Simulation summary

According to r2SCAN+U, Cu3SmBa2O6 [#123] has a largest spin moment within a sphere without 4f moments of 0.59 μB.
At the r2SCAN level, Nd5Cu5O13 [P2/m] shows a largest spin moment within a sphere without 4f moments of 0.58 μB.
According to r2SCAN+U, Fe4Cu3SmO12 [#204] has a largest spin moment within a sphere without 4f moments of 3.90 μB and a best other order less best altermagnet of -56 meV per magnetic atom.
According to r2SCAN, Ru2NdBa3O9 [#176] has a largest spin moment within a sphere without 4f moments of 1.35 μB and a best other order less best altermagnet of -90 meV per magnetic atom.
According to r2SCAN, HoBCO (Cu3HoBa2O7) has a largest spin moment within a sphere without 4f moments of 0.43 μB.
At the r2SCAN level, Ga2CoSm [#65] shows a largest spin moment within a sphere without 4f moments of 1.29 μB.
At the r2SCAN level, CrHo2S4 [#29] shows a largest spin moment within a sphere without 4f moments of 3.42 μB, a mean spin splitting in the top 1 eV of filled states of 0.003 eV, a mean spin splitting in the bottom 1 eV of empty states of 0.007 eV and a best other order less best altermagnet of 0.8 meV per magnetic atom.
At the r2SCAN+U level, Mo2Dy5O12 [#5] shows a largest spin moment within a sphere without 4f moments of 0.72 μB.
At the r2SCAN level, Co4TbB4 [#137] shows a largest spin moment within a sphere without 4f moments of 0.79 μB and a best other order less best altermagnet of -34 meV per magnetic atom.
According to r2SCAN+rVV10, RuNd6Br10 [#2] has a largest spin moment within a sphere without 4f moments of 0.18 μB.
At the r2SCAN level, Fe5HoP3 [#62] shows a largest spin moment within a sphere without 4f moments of 2.90 μB, a mean spin splitting in the top 1 eV of filled states of 0.023 eV, a mean spin splitting in the bottom 1 eV of empty states of 0.015 eV, a largest spin polarisation of a current of 7 % and a best other order less best altermagnet of 26 meV per magnetic atom.
According to r2SCAN+U, Cu2Ho2O5 [#33] has a largest spin moment within a sphere without 4f moments of 0.67 μB, a mean spin splitting in the top 1 eV of filled states of 0.009 eV, a mean spin splitting in the bottom 1 eV of empty states of 0.00 eV and a best other order less best altermagnet of 0.2 meV per magnetic atom.
At the r2SCAN level, CrTbB4 [#55] shows a largest spin moment within a sphere without 4f moments of 1.67 μB and a best other order less best altermagnet of -208 meV per magnetic atom.
At the r2SCAN+rVV10 level, NpEr2Cs2Se6 [#12] shows a largest spin moment within a sphere without 4f moments of 3.05 μB.
According to r2SCAN, MnTbGe [#62] has a largest spin moment within a sphere without 4f moments of 3.85 μB and a best other order less best altermagnet of -36 meV per magnetic atom.
According to r2SCAN, MnHoB4 [#55] has a largest spin moment within a sphere without 4f moments of 2.01 μB, a mean spin splitting in the top 1 eV of filled states of 0.045 eV, a mean spin splitting in the bottom 1 eV of empty states of 0.052 eV, a largest spin polarisation of a current of 23 % and a best other order less best altermagnet of 2.1 meV per magnetic atom.